Compound  Space group  System  Theory  Remark  Result  observed
Mg₂Zn₃Se₅  I4̄m2, No. 119  -  r2SCAN+rVV10  -  net magnetic moment 0.00 μB/atom  -
ScSI  Pmmn  (001) surface  HSE06, as a correction to r2SCAN+rVV10  -  ionisation energy by HSE06 6.69 eV; electron affinity by HSE06 4.16 eV  -
Ba₄Cu  Cmce, No. 64  -  DFT (r2SCAN)  -  shear modulus 6 GPa; Young's modulus 16 GPa  -
orthorhombic palladium disulfide  -  -  DFT (r2SCAN)  -  density 4.71 g/cm³; energy above competing phases -34 meV/atom; cohesive energy 3.66 eV/atom  density = 4.71 g/cm³ (orthorhombic)
PrSi₂ (praseodymium disilicide)  I4₁/amd, No. 141  -  DFT (r2SCAN)  -  density 5.15 g/cm³; energy above competing phases 10 meV/atom; states at Fermi level 0.46 per eV per atom  density = 5.64 g/cm³ (β, X-ray)
Gd2Hf2O7  Fd-3m  -  r2SCAN+rVV10  with most of the surface rearranged  elongation of the equilibrium shape 1; flatness of the equilibrium shape 1; mean surface energy of the equilibrium shape 1.54 J/m²; formation energy of a 5 nm particle -3.693 eV per atom; sphericity of the equilibrium shape 0.927  -
Sc₃Ga₂Ge₃  I4cm, No. 108  -  DFT (r2SCAN)  -  bulk modulus 86 GPa  -
Ti₂MoCu  P4/mmm, No. 123  -  DFT (r2SCAN)  -  net magnetic moment 0.00 μB/atom  -
Cu2TcCl6  R-3  -  r2SCAN+rVV10  -  shear modulus 11 GPa; Young's modulus 30 GPa  -
Li₃Rh₂Ga  Fddd, No. 70  -  DFT (r2SCAN)  -  density 6.26 g/cm³; energy above competing phases 45 meV/atom; cohesive energy 3.43 eV/atom; states at Fermi level 0.34 per eV per atom  -
Ac₃Rh₂  R3̄, No. 148  -  DFT (r2SCAN)  -  density 9.95 g/cm³; energy above competing phases 38 meV/atom; cohesive energy 4.91 eV/atom; states at Fermi level 0.60 per eV per atom  -
Ag₂HgSiTeS₃  Cm, No. 8  (010) surface plane  r2SCAN+rVV10  -  surface energy 0.46 J/m2  -